[Bi(C3H4N2)(H2O)7]3+ cation in aqueous media, dodecahedral, singlet, ligand bound by 1 ring N, protonated at ring N; ligand, in any protonation state: pyrazole; ωB97M-V/SMD//B3LYP-D4 with 12 explicit outer waters; total IAO charge on the outer water molecules: 0.73 e
monocation [Ga(CH3N5)(OH)2(H2O)3]⁺ in water solution, octahedral, singlet, ligand bound by 1 ring N, protonated at ring N; ligand, in any protonation state: 5-aminotetrazolate; ωB97M-V/SMD//B3LYP-D4 with 12 explicit outer waters; total IAO charge on the outer water molecules: 0.24 e
monocation [ZrCl3(H2O)4]⁺ in water solution, pentagonal bipyramidal, singlet; ωB97M-V/SMD//B3LYP-D4 with 12 explicit outer waters; total IAO charge on the outer water molecules: 0.64 e
[GeF5(H2O)]− in water, octahedral, singlet; ωB97M-V/SMD//B3LYP-D4 with 12 explicit outer waters; total IAO charge on the outer water molecules: 0.03 e
[Fe(C3H7NO2)(OH)(H2O)4]2+ cation in aqueous media, octahedral, sextet, ligand bound by 1 carboxyl O, protonated at amine N; ligand, in any protonation state: β-alaninate; ωB97M-V/SMD//B3LYP-D4 with 12 explicit outer waters; total IAO charge on the outer water molecules: 0.54 e
[Pt(C2H3N3)(H2O)3]2+ cation in aqueous media, square planar, singlet, ligand bound by 1 ring N, protonated at ring N; ligand, in any protonation state: 1,2,4-triazole; ωB97M-V/SMD//B3LYP-D4 with 12 explicit outer waters; total IAO charge on the outer water molecules: 0.58 e
[TaF(OH)5]− in water, octahedral, singlet; ωB97M-V/SMD//B3LYP-D4 with 12 explicit outer waters; total IAO charge on the outer water molecules: -0.22 e
monocation [Al(C6H4O2)(H2O)4]⁺ in water solution, octahedral, singlet, ligand bound by 2 phenolic O; ligand, in any protonation state: catecholate; ωB97M-V/SMD//B3LYP-D4 with 12 explicit outer waters; total IAO charge on the outer water molecules: 0.41 e
[VO2Cl(H2O)3] in water, octahedral, singlet; ωB97M-V/SMD//B3LYP-D4 with 12 explicit outer waters; total IAO charge on the outer water molecules: 0.20 e
aqueous [VOF3(H2O)2], octahedral, singlet; ωB97M-V/SMD//B3LYP-D4 with 12 explicit outer waters; total IAO charge on the outer water molecules: 0.24 e
aqueous [SiF4(OH)(H2O)]⁻, octahedral, singlet; ωB97M-V/SMD//B3LYP-D4 with 12 explicit outer waters; total IAO charge on the outer water molecules: -0.05 e
monocation [In(C4H4O4)(H2O)5]⁺ in water solution, octahedral, singlet, ligand bound by 1 carboxyl O; ligand, in any protonation state: succinate; ωB97M-V/SMD//B3LYP-D4 with 12 explicit outer waters; total IAO charge on the outer water molecules: 0.42 e
[Cu(C6H6NO6)(H2O)]²⁻ dianion in the aqueous phase, trigonal bipyramidal, singlet, ligand bound by 1 amine N and 3 carboxyl O; ligand, in any protonation state: nitrilotriacetate; ωB97M-V/SMD//B3LYP-D4 with 12 explicit outer waters; total IAO charge on the outer water molecules: -0.64 e
[Al(SO4)(OH)(H2O)4] in water, octahedral, singlet, ligand bound by 1 sulfuryl O; ligand, in any protonation state: sulfate; ωB97M-V/SMD//B3LYP-D4 with 12 explicit outer waters; total IAO charge on the outer water molecules: 0.14 e
[Ga(C3H6NO2)(H2O)4]2+ cation in aqueous media, octahedral, singlet, ligand bound by 1 amine N and 1 carboxyl O; ligand, in any protonation state: L-alaninate; ωB97M-V/SMD//B3LYP-D4 with 12 explicit outer waters; total IAO charge on the outer water molecules: 0.67 e
[MoO2(O2)(OH)]− in water, roughly trigonal bipyramidal, singlet, ligand bound by 2 O; ligand, in any protonation state: peroxide; ωB97M-V/SMD//B3LYP-D4 with 12 explicit outer waters; total IAO charge on the outer water molecules: -0.22 e
[Fe(NH3)(H2O)5]2+ cation in aqueous media, octahedral, quintet; ωB97M-V/SMD//B3LYP-D4 with 12 explicit outer waters; total IAO charge on the outer water molecules: 0.51 e
[Al(C5HF6O2)(H2O)4]2+ cation in aqueous media, octahedral, singlet, ligand bound by 2 carbonyl O; ligand, in any protonation state: hexafluoroacetylacetonate; ωB97M-V/SMD//B3LYP-D4 with 12 explicit outer waters; total IAO charge on the outer water molecules: 0.75 e
aqueous [Y(HO2)(H2O)6]²⁺, dodecahedral, singlet, ligand bound by 1 O and 1 OH, protonated at coordinated O; ligand, in any protonation state: peroxide; ωB97M-V/SMD//B3LYP-D4 with 12 explicit outer waters; total IAO charge on the outer water molecules: 0.51 e
[Ti(C4H6NO4)(OH)3(H2O)] in water, octahedral, singlet, ligand bound by 1 amine N and 1 carboxyl O, protonated at carboxyl O; ligand, in any protonation state: L-aspartate; ωB97M-V/SMD//B3LYP-D4 with 12 explicit outer waters; total IAO charge on the outer water molecules: 0.01 e
monocation [CeF3(H2O)5]⁺ in water solution, dodecahedral, singlet; ωB97M-V/SMD//B3LYP-D4 with 12 explicit outer waters; total IAO charge on the outer water molecules: 0.45 e
monocation [Zn(H2NSO3)(H2O)5]⁺ in water solution, octahedral, singlet, ligand bound by 1 amide N; ligand, in any protonation state: sulfamate; ωB97M-V/SMD//B3LYP-D4 with 12 explicit outer waters (remark: a structure keeps a stray imaginary mode); total IAO charge on the outer water molecules: 0.44 e
[Ge(C4H4O6)(OH)2(H2O)] in water, trigonal bipyramidal, singlet, ligand bound by 1 alcohol O and 1 carboxyl O, protonated at alcohol O and carboxyl O; ligand, in any protonation state: L-tartrate; ωB97M-V/SMD//B3LYP-D4 with 12 explicit outer waters; total IAO charge on the outer water molecules: 0.10 e
aqueous [Cr(C5H7O2)(H2O)4]²⁺, octahedral, quartet, ligand bound by 2 carbonyl O; ligand, in any protonation state: acetylacetonate; ωB97M-V/SMD//B3LYP-D4 with 12 explicit outer waters; total IAO charge on the outer water molecules: 0.62 e